DFT results

Q: What does DFT (r2SCAN) give for Zn2Al2SiGeO8F2 in C2?
A: The mean electron effective mass is 0.39 electron masses.

Q: What does TASK give for Zn2HgS2Te in Cm?
A: The mean electron effective mass is 0.17 electron masses.

Q: What does PBEsol+D3 give for Na2Al2SeS3 in C2?
A: The mean electron effective mass is 0.26 electron masses.

Task: estimate the vdW-DF-cx result for C2H3P in Cmc2_1.
Answer: mean electron effective mass 1.34 electron masses